Q: What does ωB97M-V//r2SCAN+rVV10 give for the etch step (*O)Si(OH)3 + H2O(g) → *OH + Si(OH)4(g) (H2O breaking the last Si-O back bond, with a neighbouring group of the surface as the proton's relay; once the site has reacted with 1 H2O) on OH-covered amorphous SiO2 (4.1 nm⁻²) (one Si at the site coordinated before the step to O at 1.61, 1.62, 1.63 and 1.64 Å, 1.45 nm² simulation cell) (remark: r2SCAN+rVV10 missed its lab check on barriers; a higher saddle may lie on the way; one patch of a glass that a learned potential made; one site of one small amorphous model; the surface is metastable, as it has a lower form)?
A: The activation energy from the adsorbed state is 1.47 eV and the overall activation barrier including product desorption (maximum energy increase from any state to a subsequent one) is 1.49 eV.

Task: estimate the rev-vdW-DF2//r2SCAN+rVV10 result for the ligand transfer F* + HCl → Cl* + HF, which hands Cl to a top Y atom (originally bonded to 8 F) on YF3(010) (1.66 nm² cell) (remark: r2SCAN+rVV10 missed its lab check on barriers; a lower path may exist).
Answer: activation energy from the adsorbed state 0.54 eV, transition state energy with respect to the separated reactants 0.13 eV and reverse barrier height referenced to the adsorbed products 0.33 eV

Q: What does r2SCAN+rVV10 give for the etch step *Zr + *OH + HI(g) → *Zr-I + H2O(g) (HI turning OH into H2O) on monoclinic-phase ZrO2(001) hydroxylated to 7.5 bridging OH per nm² (1.07 nm² surface cell) (remark: not checked against measurements; a barrierless path may exist)?
A: The activation energy from the adsorbed state is 0.08 eV, the TS energy relative to isolated reactants is -0.38 eV, the reverse activation barrier with respect to the adsorbed final state is 0.65 eV and the overall Ea (max. rise from any state to a later one, incl. desorption) is 1.24 eV.

Q: What does RPBE//r2SCAN+rVV10 give for the etch step (*N)2(*NH)SiCl + HF(g) → (*N)2SiClF···*NH2 (HF adding across the Si-N back bond (to *NH)) on β-Si3N4(0001) with 6.0 NH2 and 6.0 NH per nm² (1.50 nm² cell) (remark: r2SCAN+rVV10 missed its lab check on barriers; a higher saddle may lie on the way)?
A: The activation energy from the adsorbed state is 1.87 eV.

Task: estimate the ωB97M-V//r2SCAN+rVV10 result for the reaction O-TaCl4* + H2O → O-TaCl3(OH)* + HCl (co-reactant's ligand exchange; following O-H* + TaCl5 → O-TaCl4* + HCl; the grafted Ta is bonded to two O of the surface; one surface proton has also moved) on hydroxylated hexagonal La2O3(0001), with 10.0 OH per nm² (1.20 nm² cell) (remark: r2SCAN+rVV10 missed its lab check on barriers; a lower path may exist; the saddle may be that of another motion).
Answer: activation energy from the adsorbed state 0.75 eV, ETS relative to separated reactants -0.02 eV, reverse barrier (from the adsorbed state) 0.80 eV and effective energy barrier including the desorption step (largest climb from any state to any later state) 1.09 eV

Q: What does r2SCAN on r2SCAN+rVV10 geometries give for the reaction Hf-O + H2 → Hf-H + H-O of one molecule with one Hf-O bond in amorphous La2Hf2O7 (at one 2.15 Å bond picked for a low transition state and for a low product, with the attacked Hf bonded to 6 O, and the leaving O to 2 Hf and 2 La at angles of 90°, 123° and 126° to the bond) (remark: barely checked against measurements; a learned potential made the glass; other bonds change too; probably about 0.2 eV too low, to judge by coupled cluster on molecules; the search is unsure in glasses with a metal)?
A: The transition-state energy above the molecule's lowest state beside the bond is 0.12 eV.

Q: What does rev-vdW-DF2//r2SCAN+rVV10 give for the reaction B(C2H5)2* → BH(C2H5)* + C2H4(g) (β-hydride elimination; the group's β H atom goes to the B atom that bore the alkyl) at the two atoms of one dimer (Si-B(C2H5)2 and Si-H) on otherwise hydrogen-covered, 2×1-reconstructed (001) surface of silicon (2.36 nm² supercell) (remark: not checked against measurements; a lower path may exist; no saddle was found)?
A: The barrier height ΔE‡ is 1.59 eV.

Task: estimate the r2SCAN+rVV10 result for the reaction CBr4(g) → CBr3* + Br* (dissociative adsorption; CBr3 goes to the Sb atom and Br to the In atom) at two bonded surface atoms (bare In and bare Sb) on clean InSb (110) (1.80 nm² surface cell) (remark: this method missed its lab check on barriers; its electronic state is in doubt).
Answer: transition-state energy relative to an intermediate 0.52 eV, ETS relative to separated reactants -0.26 eV and reverse barrier height Eb,rev 1.99 eV

Q: What does RPBE//r2SCAN+rVV10 give for the ligand transfer F* + SiCl(CH3)3 → Cl* + SiF(CH3)3, which hands Cl to a top Al atom (originally bonded to 4 F and 2 O) on amorphous AlOF (1.39 nm² cell) (remark: r2SCAN+rVV10 missed its lab check on barriers; one site of one small amorphous model; the starting site has a lower form)?
A: The activation energy from the adsorbed state is 1.44 eV, the transition state energy with respect to the separated reactants is 1.70 eV and the reverse barrier height referenced to the adsorbed products is 1.88 eV.

Q: What does HSE06-D3(BJ)//r2SCAN+rVV10 give for the reaction H2O(g) → OH* + H* (dissociative adsorption) at two neighbouring top atoms (bare C and bare C) on otherwise H-terminated diamond (111) surface (0.88 nm² surface cell) (remark: r2SCAN+rVV10 missed its lab check on barriers; a spin crossing wasn't calculated; a structure isn't fully relaxed)?
A: The activation energy from the adsorbed state is 0.72 eV.

Task: estimate the rev-vdW-DF2//r2SCAN+rVV10 result for the etch step Cl2(g) → Cl (on a further Br) + Cl (on a further Ge), with the surface's Ge-Br parted, which frees BrCl (the first reaction of Cl2 near the Ge-Ge back bond of (*Ge)3GeBr) on Ge(111) with one Br on each top Ge atom (1.25 nm² surface cell) (remark: r2SCAN+rVV10 missed its lab check on barriers; another bond may react more easily).
Answer: activation energy from the adsorbed state 1.84 eV, transition state energy with respect to the separated reactants 1.68 eV, transition-state energy relative to the final state, ETS − EFS 2.16 eV and effective activation energy Ea,eff (largest uphill climb from any state to a later one) 1.84 eV

Q: What does rev-vdW-DF2//r2SCAN+rVV10 give for the reaction Mg(C5H5)2(g) + H* → MgC5H5* + C5H6(g) (exchange with a surface group; the molecule's C atom bonds to the surface group's H atom, and the rest of the molecule stays on the surface) at a surface N atom on H-covered InN(000-1) (H on three top atoms in four, 1.30 nm² cell) (remark: not checked against measurements; a lower path may exist; the saddle may be that of another motion)?
A: The activation energy from the adsorbed state is 1.27 eV, the ETS relative to separated reactants is 0.33 eV, the Eb,rev referenced to the adsorbed products is 0.11 eV and the effective energy barrier including the desorption step (largest climb from any state to any later state) is 1.27 eV.

Q: What does r2SCAN+rVV10 give for the etch step *AsH + HI(g) → I (on 2 Ga) + *AsH-H (HI splitting its H-I bond) on GaAs(100)-(2×2), ending in As dimers with one H each (1.28 nm² cell) (remark: not checked against measurements)?
A: The activation energy from the adsorbed state is 0.64 eV, the transition state energy with respect to the separated reactants is 0.25 eV, the transition-state energy relative to the final state, ETS − EFS is 1.20 eV and the effective activation energy Ea,eff (largest uphill climb from any state to a later one) is 0.64 eV.

Q: What does PBE0-D3(BJ) on r2SCAN+rVV10 geometries give for the reaction Nb-O + NH3 → Nb-NH2 + H-O of one molecule with one Nb-O bond in amorphous Nb2O5 (at one 2.01 Å bond picked as typical, with the attacked Nb bonded to 5 O, and the leaving O to 3 Nb at angles of 105° and 124° to the bond) (remark: barely checked against measurements; a learned potential made the glass; other bonds change too; probably about 0.2 eV too low, to judge by coupled cluster on molecules; the search is unsure in glasses with a metal; includes the molecule's move from another atom, where it may react more easily)?
A: The transition-state energy above the molecule's lowest state beside the bond is 1.74 eV.

Q: What does r2SCAN on r2SCAN+rVV10 geometries give for the reaction La-O + NH3 → La-NH2 + H-O of one molecule with one La-O bond in amorphous La2Si2O7 network (reaction at the bond whose TS lies lowest of those examined) (remark: barely checked against measurements; a learned potential made the glass; probably about 0.2 eV too low, to judge by coupled cluster on molecules; the search is unsure in glasses with a metal; the attacked bond doesn't fully break)?
A: The transition-state energy above the molecule's lowest state beside the bond is 1.07 eV.

Q: What does RPBE//r2SCAN+rVV10 give for the reaction AlCl3(g) → AlCl2* + Cl* (dissociative adsorption; AlCl2 goes to the N rest atom and Cl to the Al adatom) at an adatom and the nearest rest atom (bare Al and bare N) on clean AlN(000-1)-(2×2) surface with Al adatoms (1.00 nm² supercell) (remark: r2SCAN+rVV10 missed its lab check on barriers)?
A: The activation energy from the adsorbed state is 0.39 eV, the TS energy relative to isolated reactants is -3.58 eV and the energy barrier in the reverse direction is 1.31 eV.